First-principles data

| compound | space group | case | theory | remark | energy of substitution [eV] |
|---|---|---|---|---|---|
| Al4CuMo | P4/mmm, No. 123 | copper-site manganese, 1 out of 4 | DFT-r2SCAN | - | 1.23 |
| Ga4CuRh3La2 | P-4m2, No. 115 | gallium-site indium (site 2 of 3), 1 out of 16 | DFT-HSE06 | - | 0.54 |
| Cd3Hg2S3Se2 | C2 | Tl substituting for Hg, 1 in 6 | PET-MAD-S 1.6 (machine-learned potential) | - | 0.06 |
| Mg2Ag2In | P4/mbm | Zn substituting for In, 1 in 6 | DFT-HSE06 | doubtful: it includes the strain energy of another functional's geometry | 0.41 |
| ZrCo2BSi | I4mm | Pd substituting for Co, 1 in 10 | DFT-HSE06 | - | -0.03 |
| Ge2As2Te5 | P-3m1, No. 164 | tellurium-site silver (next to 3 As), 1 out of 20 | DFT (LDA) | doubtful: it includes the strain energy of another functional's geometry | 1.10 |
| orthorhombic zinc silicon nitride | - | zinc-site cobalt, 1 out of 8 | DFT-PBEsol | - | 1.86 |
| chalcopyrite copper aluminium ditelluride | - | tellurium-site tin, 1 out of 16 | rev-vdW-DF2 | doubtful: it includes the strain energy of another functional's geometry | 1.78 |
| SrWO4 | C2/c | Si substituting for W, 1 in 4 | DFT-HSE06 | - | 3.61 |
| TaCrCa2O6 | C2/m, No. 12 | chromium-site titanium, 1 out of 4 | r²SCAN+rVV10 | not the ground state | -1.63 |
| chalcopyrite silver aluminium diselenide | I-42d, No. 122 | selenium-site tellurium, 1 out of 16 | DFT-r2SCAN | - | 0.73 |
| GaCu2Ti3 | P4/mmm, No. 123 | gallium-site aluminum, 1 out of 4 | DFT-HSE06 | doubtful: it includes the strain energy of another functional's geometry | 0.14 |
| Ga4PdSc | P21/m, No. 11 | gallium-site silicon (5-fold site), 1 out of 16 | DFT-PBEsol | - | 0.22 |
| WH (tungsten monohydride) | P-3m1, No. 164 | tungsten-site tantalum, 1 out of 18 | r²SCAN+SOC | doubtful: it includes the strain energy of another functional's geometry | -0.39 |
| LaCuOTe (lanthanum copper oxytelluride) | P4/nmm, No. 129 | tellurium-site arsenic, 1 out of 8 | DFT-r2SCAN | - | 0.50 |
| Si5C | Cm | Al substituting for Si (site 3 of 10), 1 in 30 | DFT-HSE06 | doubtful: it includes the strain energy of another functional's geometry | 0.06 |
| InAgPt6 | P4/mmm, No. 123 | silver-site lithium, 1 out of 4 | DFT-HSE06 | - | -1.66 |
| hexagonal close-packed metallic silver | - | substitutional lead atom, 1 out of 36 | GAM | doubtful: it includes the strain energy of another functional's geometry | 0.19 |
| AgRh2Zr2 | P4/mbm, No. 127 | zirconium-site niobium, 1 out of 12 | r²SCAN+SOC | doubtful: it includes the strain energy of another functional's geometry | 1.07 |
| PdCaBN | P4/nmm, No. 129 | calcium-site strontium, 1 out of 16 | DFT-HSE06 | doubtful: it includes the strain energy of another functional's geometry | 0.30 |
| Al6Cu3Rh | P3m1, No. 156 | aluminum-site gallium (site 1 of 6), 1 out of 18 | DFT (LDA) | doubtful: it includes the strain energy of another functional's geometry | 0.22 |
| AlCuPt2 | P4/mmm, No. 123 | aluminum-site silver, 1 out of 8 | PET-OMat-S (machine-learned potential) | - | 2.41 |
| B11 AuTi | - | gold-site bismuth, 1 out of 16 | PET-OMAD-S (machine-learned potential) | - | 1.47 |
| AlAu2Zr3 | Fd-3m, No. 227 | gold-site lithium, 1 out of 8 | vdW-DF2 | doubtful: it includes the strain energy of another functional's geometry | 0.53 |